DFT results

When alpha-molybdenum monoboride is calculated with r2SCAN+SOC + Boltzmann transport (remark: the same calculation in r2SCAN missed its lab check), the phonon-limited resistivity at 295 K (along a) is 12.4 μΩ cm, the phonon-limited resistivity at 295 K (along c) is 16.7 μΩ cm and the phonon-limited resistivity at 295 K (averaged over directions) is 13.6 μΩ cm.
We ran r2SCAN on F on O's site next to a vacancy of O in rutile TiO2 in P42/mnm (charge +3) (remark: such values missed their lab check) and found that its initial-state O 1s binding-energy shift from the perfect crystal (one atom 4.8 Å from the defect's centre) is 0.44 eV and its initial-state O 1s binding-energy shift from the perfect crystal (one atom 5.2 Å from the defect's centre) is 0.20 eV.
We ran r2SCAN with HSE06 band edges on platinum on the hafnium site (Pt_{Hf}) in ordered Hf₀.₅Zr₀.₅O₂ in P-1 (atomically ordered alloy, growth limit most favourable to defect formation, platinum and hafnium chemical potentials of 0 and -9.21 eV, respectively, measured from the elements) (remark: not checked against measurements) and found that its formation energy with Fermi level at valence band top (charge +2) is 0.13 eV, its formation energy with Fermi level at valence band top (charge +1) is 0.46 eV, its formation energy with Fermi level at valence band top (charge 0) is 1.43 eV, its formation energy with Fermi level at valence band top (charge -1) is 4.77 eV, its formation energy with Fermi level at valence band top (charge -2) is 7.30 eV and its formation energy with Fermi level at valence band top (charge -3) is 12.26 eV.
When the etch step I(g) → I (on its neighbour Ge), with the surface's Ge-Ge (the named bond) parted, which frees GeI3 (the first reaction of I• near the Ge-Ge back bond of (*Ge)GeI3) on Ge(111), with one H on each top Ge atom (1.25 nm² cell) is calculated with r2SCAN+rVV10 (remark: this method missed its lab check on barriers; a barrierless path may exist; a lower path may exist; another bond may react more easily; semilocal DFT tends to lower or remove radicals' barriers; without the halogen atom's spin-orbit coupling), the transition-state energy (relative to the separated reactants) is 0.18 eV.